Calculated properties

We ran B3LYP on NiPtK₄H₄ (space group P4/mmm) (-2% uniaxial strain along [110]) and found that its calculated band gap is 1.2 eV.

When SnHfGe₂O₈ (space group Cmm2) (+1.2% biaxial strain in the (010) plane) is calculated with PBEsol, the volume is 11 Å³ per atom.

We ran PBEsol on HfSiZr₂O₈ (space group I4̄2m) and found that its calculated smallest direct gap is 4.488 eV.

When Ag2CuIn (space group P3m1) (+1.5% biaxial strain in the (0001) plane, other dimensions held) is calculated with PBEsol (remark: doubtful: the k-mesh, or the interpolation on it, may be too coarse), the density of states within about 0.2 eV of the Fermi level is 0.312 states/eV per atom.

We ran PBEsol on NbTaCN (space group R3m) and found that its density of states within about 0.2 eV of the Fermi level is 0.294 states/eV per atom, its mean Fermi velocity is 7.786 10⁵ m/s and its energy relative to the Pm structure is -29.82 meV/atom.

We ran LDA on a sheet of VSn2PtS8 (+1.6% biaxial strain in its plane) and found that its density of states within about 0.2 eV of the Fermi level is 0.300 states/eV per atom, its spin polarisation near the Fermi level is 87.45 %, its largest spin moment on one atom is 0.830 μB, its energy relative to the unstrained cell is 4.850 meV/atom and its mean in-plane stress, positive in tension is 1.399 N/m.

We ran rVV10 on V₃WS₄Te₄ (space group P3m1) and found that its density is 6.175 g/cm³, its mean distance to the nearest neighbour is 2.577 Å, its lattice constant a is 3.379 Å, its lattice constant c is 26.52 Å and its mean distance from the V site to its 6 nearest neighbours is 2.610 Å.

When In₂Pt (space group Fm3̄m) is calculated with PBE, the bulk modulus is 88 GPa.

When Ag₂Ba₂PAs (space group P6̄m2) is calculated with PBE+D3, the volume is 27 Å³ per atom.

We ran PET-MAD-S 1.6 (machine-learned potential) on Sn₈Cu₃Au₅ (space group P2/m) and found that its shear modulus (Hill average) is 24.62 GPa, its Young's modulus (Hill average) is 67.09 GPa, its Poisson's ratio (Hill average) is 0.363, its longitudinal speed of sound in a polycrystal is 3.322 km/s, its transverse speed of sound in a polycrystal is 1.542 km/s and its elastic Debye temperature is 186.5 K.

We ran PBEsol on NbCuCs₂Se₄ (space group Fddd) (at 1 GPa) and found that its longest distance from Se to its first shell of neighbours is 2.411 Å and its change in volume is -5.320 %.

We ran vdW-DF-cx on TaTiBa₂O₆ (space group P4/mmm) (-1.5% biaxial strain in the (001) plane) and found that its volume is 13 Å³ per atom.

We ran r2SCAN on ordered Ge₀.₅Si₀.₅C (space group P3̄m1) and found that its calculated band gap is 1.3 eV.

When In₂BP₃ (space group P3m1) is calculated with r2SCAN (remark: doubtful: the gap is so narrow that the bands may be crossed or inverted), the calculated smallest direct gap is 0.100 eV.

We ran r2SCAN on CrRbTe₂O₈ (space group P321) and found that its net moment is 0.0 μB per atom.

We ran PET-OMAD-S (machine-learned potential) on ReSeO₆ (space group P6/mmm) and found that its volume is 14 Å³ per atom.

When PtZrS₄ (space group P2/m) is calculated with r2SCAN, the mean electron mass is 0.45 electron masses.

We ran r2SCAN on TaSi₂ (space group P6/mmm) (remark: doubtful) and found that its density of states within about 0.2 eV of the Fermi level is 0.378 states/eV per atom and its mean Fermi velocity is 9.518 10⁵ m/s.

When hexagonal ZnS (+2.4% shear strain between [11-20] and [1-100]) is calculated with PBE, the energy relative to the unstrained cell is 1.104 meV/atom and the shear stress is 0.762 GPa.

We ran PBEsol on a sheet of Fe₂PCl (remark: doubtful: the cell's symmetry or starting geometry may have kept it from a lower structure) and found that its density of states within about 0.2 eV of the Fermi level is 0.767 states/eV per atom.

When ordered Mg₀.₅Zn₀.₅I₂ (space group P2/m) is calculated with PBE+D3(BJ), the density is 5.096 g/cm³, the mean distance to the nearest neighbour is 2.864 Å, the lattice constant a is 6.764 Å, the lattice constant b is 4.069 Å, the lattice constant c is 7.070 Å and the β of the conventional cell is 90.11 °.

We ran PBE on AlCu₇Ag₈ (space group P3m1) and found that its energy of formation is 0.1 eV per atom.

We ran PBE on SnGa₂Cd₃O₈ (space group Cm) and found that its energy of formation is -1.4 eV per atom.

When V3RuCN3 (space group P3m1) is calculated with PBEsol, the volume is 9 Å³ per atom.

We ran PBE on ordered AlP₀.₇₅As₀.₂₅ (space group Amm2) and found that its hole mass (harmonic mean over directions) is 0.306 m_e, its shear modulus (Hill average) is 45.22 GPa, its Young's modulus (Hill average) is 113.8 GPa, its Poisson's ratio (Hill average) is 0.259 and its Vickers hardness (empirical estimate) is 6.829 GPa.

When FeNi (space group R3̄m) is calculated with LAK, the net moment is 1.8 μB per atom. Measurements on Fe0.5Ni0.5 (alloy, Fm-3m) find a saturation moment per atom of 1.56 μB (single crystal, 300 K, disordered, volume magnetization).

We ran r2SCAN on Ta₂HfC₃ (space group P2/m) and found that its energy of formation is -0.9 eV per atom.

We ran PBEsol on NbRuO₄ (space group Cmmm) and found that its lowest optical phonon at the zone centre (negative if imaginary) is -184.8 cm⁻¹.

We ran mBJ on MgSiAs₂O₈ (space group Amm2) (+2% uniaxial strain along [010]) and found that its mean electron mass is 0.50 electron masses.

When SnSi₂Ge₃ (space group P3m1) (+1.6% uniaxial strain along [1-100]) is calculated with PET-OMAD-S (machine-learned potential), the energy relative to the unstrained cell is 1.687 meV/atom and the uniaxial stress, positive in tension is 1.440 GPa.

We ran PBE on ordered Cd₀.₅Zn₀.₅O (space group P3m1) (-0.75% biaxial strain in the (0001) plane) and found that its volume is 14 Å³ per atom.

When HgS (space group P63mc) (+0.75% biaxial strain in the (0001) plane) is calculated with PBEsol, the energy relative to the unstrained cell is 0.799 meV/atom and the mean in-plane stress, positive in tension is 0.717 GPa.